Calculated properties

Compound	Symmetry	System	Method	Remark	Specific surface energy [J m⁻²]	measured
rock-salt CdO	-	(110) surface, 8.5 Å slab	DFT-PBEsol	doubtful: it includes the strain energy of another functional's geometry	1.37	CdO (Fm-3m): mean surface energy 0.5 J/m² (rough surface enthalpy from heat of dissolution of powder, heat of solution calorimetry)
tin telluride (Sn<sub>3</sub>Te<sub>2</sub>)	P2<sub>1</sub>/m, #11	(010) surface, 8.1 Å slab	DFT-PBE	-	0.19	-
Ti2HfCN2	I4/mmm	(110) surface, 4.4 Å film	revPBE	doubtful: it includes the strain energy of another functional's geometry	1.35	-
ZrV2N3	P-3m1	(10-10) surface, 10.4 Å film	MACE-MPA-0 (machine-learned potential)	-	1.54	-
Ta2NbSi6	C222	(001) surface, 6.6 Å film	WC	doubtful: it includes the strain energy of another functional's geometry	2.57	-
CoMn intermetallic	Pm-3m, #221	(110) surface, 4.0 Å slab	MACE-MPA-0 (machine-learned potential)	-	1.98	-
AgCu<sub>2</sub>Al<sub>3</sub> intermetallic	C2, #5	(100) surface, 9.1 Å slab	DFT-r2SCAN	doubtful: it includes the strain energy of another functional's geometry	0.58	-
B33 ZrNi	Cmcm, #63	(001) surface, 10.2 Å slab	DFT-r2SCAN	doubtful: it includes the strain energy of another functional's geometry	2.04	-
gallium tin telluride (GaSnTe<sub>2</sub>)	P4/mmm, #123	(110) surface, 6.1 Å slab	rev-vdW-DF2	doubtful: it includes the strain energy of another functional's geometry	0.27	-
ferroelectric LiNbO3	R3c	(11-20) surface, 5.2 Å film	SevenNet-0 (machine-learned potential)	-	0.76	-
Zn<sub>4</sub>SSe<sub>3</sub>	R3m, #160	(11-20) surface, 7.9 Å slab	DFT-PBEsol	-	0.41	-
alpha-TiO	-	(010) surface, 6.1 Å slab	DFT (LDA)	-	1.56	-
orthorhombic OsB<sub>2</sub>	-	(100) surface, 5.8 Å slab	PET-OMAD-S (machine-learned potential)	-	2.68	-
ε-Au<sub>3</sub>In	-	(100) surface, 7.2 Å slab	PET-OMat-S (machine-learned potential)	-	0.54	-
iron selenide (FeSe)	P6<sub>3</sub>/mmc, #194	(10-10) surface, 9.7 Å slab	DFT-PBEsol	-	0.80	-
hexagonal CrSi<sub>2</sub>	-	(0001) surface, 8.5 Å slab	DFT-r2SCAN	doubtful: it includes the strain energy of another functional's geometry	2.01	-